DFT results

Crystal; Symmetry; Case; Theory; Remark; Calculated band gap [eV]
Sr2Sn intermetallic; -; (001) thin film, t ≈ 10 Å, outermost Sr atoms replaced with Ca; HISS; -; 0.64
Mg3Pb4Se7; C2/m; -; HSE06; -; 1.27
cobalt palladium copper oxide CoPd2CuO; P4/mmm, tetragonal; -; PBEsol+DMFT; -; 0.00
gadolinium silver silicide GdAgSi; P-62m, hexagonal; -; HSE06; -; 0.00
Pb3CdSeTe3; Cm, monoclinic; (0 1 0) face, 6.6 Å thin film; HSE06; -; 1.04
Zn2Ga2Al3 intermetallic; C2/m, monoclinic; (1 0 0) face, 11.4 Å thin film; HSE03; -; 0.00
ZrCo2Ni4 intermetallic; I4/mmm, tetragonal; -; BEEF-vdW; -; 0.00
scandium silver arsenide ScAgAs2; -; (101) thin film, ~11 Å thick, indexed on the ordered crystal's axes, outermost Ag replaced by Li; vdW-DF-C09; -; 0.00
yttrium bismuth telluride Y4BiTe3; Cmmm, orthorhombic; -; AM05; -; 0.00
Ti5In4Al intermetallic; P4/mmm, tetragonal; -; HSE06; -; 0.00
Zr6AuAg intermetallic; I4/mmm, tetragonal; (1 0 0) face, 6.7 Å thin film; HSE06; -; 0.00
Cs2SCl4Br2; I4/mmm, tetragonal; (1 0 1) face, 11.9 Å thin film; HSE03; -; 2.74
zirconium nickel germanide ZrNiGe; Pnma, orthorhombic; (0 1 0) face, 3.9 Å thin film; HSE06; doubtful; 0.32
Zr4FeAg intermetallic; P4/mcc, tetragonal; (1 0 1) face, 8.4 Å thin film; HSE06; -; 0.00
Co2Ni3Al5; C2/m; -; PBEsol; -; 0.00
Si2Te2I; P-1, triclinic; -; HSE06+D3; doubtful: the cells may differ in a second way, such as a distortion that only some of them made, so their differences needn't come from the stated change; 2.03